Calculated properties

Crystal; Case; Functional; Remark; Result
F-terminated Si(100)-(2×1), one F per dimer atom; "etch step (*Si)SiF3 + F(g) → *Si• + SiF4(g) (F• breaking the last Si-Si back bond; once the site has reacted with 2 F2; Ge in place of one of the site's Si neighbours), 1.18 nm^2 surface supercell"; rev-vdW-DF2//r2SCAN+rVV10; "r2SCAN+rVV10 missed its lab check on barriers; its electronic state is in doubt; no saddle was found; semilocal DFT tends to lower or remove radicals' barriers"; maximum energy climb along the path through desorption, from any state to a later one 0.37 eV
c-In2O3; C_{O}, q = -1, 1 unpaired spin, without phonon-carrier scattering; HSE06 (partly with r2SCAN force constants) + T-matrix and Boltzmann transport; "the same calculation in r2SCAN missed its lab check on dopants that give free carriers; the defect's scattering is probably a little low; leaves out scattering by the defect's spin or reorientation; the change in the bonds probably reaches beyond the atoms calculated"; defect density required to reduce the lattice thermal conductivity by 10% at room temperature 1.1e+20 cm^-3